| crystal | space group | case | theory | result |
|---|---|---|---|---|
| MgCa$_{3}$N | P2$_{1}$/m, #11 | element: F | r²SCAN | average binding energy of interstitial F 6.19 eV/atom; volume increase of the F-filled structure relative to the unfilled host 5.3 %; incorporated F content x (atoms/f.u.) 1; ΔE vs. competing phases (F-filled host) 83 meV per atom; mean fluorine binding energy in the F-filled host 6.19 eV |
| Ac$_{5}$SbSe$_{4}$ | P6$_{3}$/mmc, #194 | element: F | r2SCAN+rVV10 | average binding energy of interstitial F 5.95 eV/atom; volume increase of the F-filled structure relative to the unfilled host 3.6 %; incorporated F content x (atoms/f.u.) 2; mean fluorine binding energy in the F-filled host 5.95 eV; magnitude of the volume change per added F atom 6.0 Å^3 |
| YZrSb | I4/mmm | element: F | r2SCAN+rVV10 | average binding energy of interstitial F 5.21 eV/atom; volume increase of the F-filled structure relative to the unfilled host 7.6 %; incorporated F content x (atoms/f.u.) 1; ΔE vs. competing phases (F-filled host) 161 meV per atom; mean fluorine binding energy in the F-filled host 5.21 eV |